crystal  space group  system  method  remark  result
Ti  -  thin film exposing the (10-10) face, thickness ≈ 13 Å, Ta substituted for the outermost Ti  DFT (LDA)  -  density of states within about 0.2 eV of the Fermi level 1.373 states/eV per atom
PtPd  C2/m  (100) surface, 18.2 Å film  DFT-PBEsol  -  density of states within about 0.2 eV of the Fermi level 2.095 states/eV per atom
In  I4/mmm  (110) surface, 9.7 Å film  DFT-r2SCAN  -  density of states within about 0.2 eV of the Fermi level 0.442 states/eV per atom
cubic YAuPb(110) surface  #216  9.5 Å thick film  DFT-PBEsol  -  density of states within about 0.2 eV of the Fermi level 0.489 states/eV per atom
cubic AgCd(110) surface  #221  11.7 Å thick film  DFT-PBEsol  -  density of states within about 0.2 eV of the Fermi level 0.370 states/eV per atom
orthorhombic RuB$_{2}$(100) surface  -  4.3 Å thick film  rVV10  doubtful  density of states within about 0.2 eV of the Fermi level 0.455 states/eV per atom
Pt2Se3Te  P3m1  sheet, 2 layers  DFT (LDA)  -  density of states within about 0.2 eV of the Fermi level 0.283 states/eV per atom
monoclinic MnFe$_{2}$Co$_{2}$  #12  -  DFT-PBE  -  density of states within about 0.2 eV of the Fermi level 0.856 states/eV per atom; spin polarisation near the Fermi level 7.90 %; largest spin moment on one atom 2.870 μB
rhombohedral ordered GaP$_{0.5}$Sb$_{0.5}$(11-20) surface  #166  3.7 Å thick film  RPBE+D3  -  density of states within about 0.2 eV of the Fermi level 0.415 states/eV per atom
trigonal Ti$_{4}$Al$_{2}$CN(10-10) surface  #164  13.0 Å thick film  DFT-PBEsol  -  density of states within about 0.2 eV of the Fermi level 0.642 states/eV per atom
Ru2Cu3Al5  C2/m  (100) surface, 18.2 Å film  DFT-r2SCAN  -  density of states within about 0.2 eV of the Fermi level 0.408 states/eV per atom
rhombohedral RhCo(10-10) surface  #166  3.8 Å thick film  DFT-PBE  -  density of states within about 0.2 eV of the Fermi level 1.579 states/eV per atom; spin polarisation near the Fermi level -45.85 %; largest spin moment on one atom 2.100 μB